Simulation summary

compound; space group; functional; result
orthorhombic ZrInCoS3; Cmcm, No. 63; r2SCAN meta-GGA; separation of the two highest valence bands in the VBM spin channel 0.12 eV
orthorhombic CsH2Te; Cmcm, No. 63; r²SCAN+rVV10; "5p orbital population per Cs atom (occupied states) 6.0; centroid of the occupied Cs 5p PDOS (EF = 0) -10.04 eV; 1s orbital population per H atom (occupied states) 1.0; centroid of the occupied H 1s PDOS (EF = 0) -8.66 eV; 5s orbital population per Te atom (occupied states) 1.9; centroid of the occupied Te 5s PDOS (EF = 0) -11.02 eV"